Crystal; Space group; System; Method; Remark; Formation energy [eV]
Ga3InS4; R3m; V_In^× defect, 32-atom cell, μ_i = μ_i(pure element); r2SCAN; doubtful: it includes the strain energy of another functional's geometry; 3.5
Al9CuNiPt4; Cm; V_Pt^× defect (site 1 of 4), 45-atom cell, μ_i = μ_i(pure element); r2SCAN+rVV10+SOC; doubtful: it includes the strain energy of another functional's geometry; 2.7